Calculated properties

host-network oxygen near the interface of a-InGa3Zn2O8 covered by a-Al2O3, 0.7 Å into the amorphous Al2O3 from interface 1, total charge +1, reaction: O-H → H on another O, sought towards the channel's middle / r²SCAN + transition-state theory with a kT/h prefactor (remark: one path at one site in one model; not checked against measurements) / log10 kr (s⁻¹, ZPE-corrected, T = 125 °C): -4.2 / log10 kr (s⁻¹, ZPE-corrected, T = 400 °C): 3.0
aqueous Y(OH)2(H2O)-OY(OH)2(H2O) + H3PO4 reaction (Y–O cleavage, Y2O3 cluster model), explicit solvation by 3 further H2O, 1 mol dm⁻³ etchant, mechanism in which the metal first coordinates the new ligand / ωB97M-V/SMD//B3LYP-D4 (remark: this method missed its lab check; includes the metal's uptake of water; the metal may hold too few waters; forms with a further bridge, which can be much lower, were left out) / TS4 electronic energy for the H-transfer step referenced to the reactants at infinite separation: -228.7 kJ/mol / electronic energy of the fourth intermediate relative to the separated reactants (with the bond whole and a new group other than water on the metal): -269.0 kJ/mol / electronic energy of the fifth saddle point (breaking of the yttrium–oxygen bond) measured from the separated-reactant limit: -215.7 kJ/mol / electronic energy of the post-reaction complex with respect to the separated reactants: -219.3 kJ/mol
isolated system of one neutral rhodium atom and one neutral barium atom, lowest-energy state found, zero impact parameter, as a function of c.m. collision energy / scalar-relativistic r²SCAN (remark: not checked against measurements) / minimum internuclear distance at a collision energy of 1000 eV: 0.720 Å / minimum internuclear distance at a collision energy of 3000 eV: 0.521 Å
Cl⁻ + GeCl2(NSi2H6)⁺ ion-pair channel of gas-phase GeCl3(NSi2H6) under electron impact / ωB97M-V//ωB97X-D3(BJ) (remark: not checked against measurements) / thermodynamic threshold energy at 0 K: 7.85 eV
BPSG dielectric containing three boron and two phosphorus atoms per 14 silicon atoms (represented by Si28B6P4O75), reaction Si-O + HF → Si-F + H-O of one molecule with one Si-O bond, minimum over the sampled bonds of this type / r²SCAN on r²SCAN+rVV10 geometries (remark: barely checked against measurements; the glass is a bond-switching model; probably about 0.2 eV too low, to judge by coupled cluster on molecules) / energy of the activated complex relative to the free gas and the bare glass: 0.63 eV
O-terminated TiN(111) (1 ML of O on the sites of the next N layer, with H on one third of the O atoms), C atom (in C4H8O; bonded to 3 H and C) of reacted butanal (turned into C4H9O2 (with OH from the slab, on Ti)), adsorption density 1.08 nm⁻² / RPBE ΔSCF on r²SCAN+rVV10 geometries (remark: not checked against measurements; an idealized termination; other products may be lower; the hole is probably overscreened in this small cell) / core-level C 1s binding-energy shift (relative to C bonded to 3 H and C in gaseous butanal, after adding the adsorbate-free surface's work function): -1.86 eV
Si4O5N2/Si(001) stack, O atom (bonded to 2 Si at 1.62 to 1.66 Å with an angle of 121°; 3.3 Å from the defect's centre; 1.8 Å into the Si from the interface) at a Si dangling bond (backed by three Si, a model of the Pb1 centre) (charge +1; 1.4 Å into the Si from the interface) in a stack / hybrid DFT (HSE06) (remark: one small model of the interface) / ground-state IAO charge of O: -0.91 e
diamond cubic Si, Pt_Si–H_i center, net charge +1 e / DFT (r2SCAN) (remark: such values missed their lab check; one k-point can split like atoms by about 0.3 eV; the frozen core may make Si's shifts 10 to 20% too large) / initial-state Si 2p BE shift vs. the perfect crystal (avg. of 2 atoms, 3.9 Å from defect center): 0.32 eV / Si 2p binding energy shift relative to defect-free bulk in the initial-state approximation (single atom 4.1 Å from the defect centre): 0.20 eV / initial-state Si 2p BE shift vs. the perfect crystal (avg. of 2 atoms, 4.4 Å from defect center): 0.27 eV
reaction TiBr* → Ti* + Br* on Si-terminated C54-TiSi2(111) precovered with 8.8 Si per nm², periodic surface cell of 1.36 square nanometres / rev-vdW-DF2 / d(Ti–Br) at the transition state for the bond being cleaved: 3.88 Å / rigid-slab imaginary frequency at the first-order saddle point, given as a positive number: 8 1/cm / net Bader charge of the adsorbate at the transition state: 0.47 e / E_ZPE(TS) − E_ZPE(IS): 0.00 eV
ZnInGaO4 in R3m, N on O's site, ordered model, (3 Ga + 1 Zn)-coordinated O site, neutral, 1 unpaired electron / DFT (PBEsol) / on-site force constant of N along the softest direction: 6.4 eV/Å² / on-site IFC of N (intermediate axis): 19.5 eV/Å² / on-site IFC of N (stiffest axis): 19.5 eV/Å²
CsCl-type TiRe / RPBE (remark: not checked against measurements) / ρ₀λ product (constant mean free path approximation): 6.41 ×10⁻¹⁶ Ω m²
reaction SiCl2F2(a) → SiClF2(a) + Cl(a) on δ-Ni2Si(100), Ni termination, b < a < c axis convention / RPBE//rev-vdW-DF2 (remark: not checked against measurements) / reaction energy with each species adsorbed separately: -1.04 eV
hydroxylated MgO(111), with 13.1 bridging OH per nm², band of the rock of CH3 bonded to Si (the highest in wavenumber of 3 such; 3 modes per cell) at the reacting site after the step O-H* + SiMe3(NMe2) → O-SiMe3* + HNMe2, slab model with a cell area of 0.9 nm² / rev-vdW-DF2 (remark: not checked against measurements; the product may have lower forms) / integrated IR absorption intensity per cell, polarised along the surface normal: 2.3 km/mol
model SiOCH: methylated a-SiO2, 2.8 Si-CH3 nm⁻², 1.4 OH nm⁻², reaction HexSH → C6H13S* + H* (by S-H scission, opening one of the surface's Si-O bonds; HexSH = hexanethiol), 1.45 nm² periodic slab model / optB88-vdW//r²SCAN+rVV10 (remark: r2SCAN+rVV10 missed its lab check on barriers; one patch of a glass that a learned potential made; the slab may have a lower form) / surface reaction barrier starting from the adsorbed state: 1.87 eV / transition-state level, with the zero of energy at the separated reactants: 0.74 eV
Si substituting for Co at the Σ3 (112)[1-10] symmetric tilt grain boundary in fluorite CoSi2, most stable site, one antisite atom per 1.04 nm² / DFT (r2SCAN) / closest Si-Co contact of the antisite atom: 2.26 Å / d_min(Si-Si) from the antisite atom: 2.40 Å / Bader partial charge of the Si antisite defect atom: -0.37 e / Voronoi-partitioned volume per atom for the Si antisite atom: 12.2 Å³
Cu in Fm-3m, cubic, hydrostatic tensile loading / DFT (r2SCAN) / minimum Cu–Cu distance at maximum stress among atoms that are neighbors in the unstrained crystal: 2.88 Å / max. Cu-Cu interatomic distance at max. stress (zero-strain neighbor list): 2.88 Å